RPBE gives a single Pd atom adsorbed at an A-type, square-microfaceted step of Ni(111) a distance to the nearest Ni atom (at the step's foot) of 2.55 Å, a Bader charge (at the step's foot) of -0.22 e and a magnitude of its Hirshfeld spin moment (at the step's foot) of 0.24 μB.

r²SCAN+rVV10 gives a single Hf adatom on clean NiAl(110) a distance to the nearest Ni atom (at the easiest hop's saddle) of 2.20 Å, a height above the clean surface's outermost atom (at the easiest hop's saddle) of 1.72 Å, a Bader charge (at the easiest hop's saddle) of 0.85 e and a magnitude of its Hirshfeld spin moment (at the easiest hop's saddle) of 0.69 μB.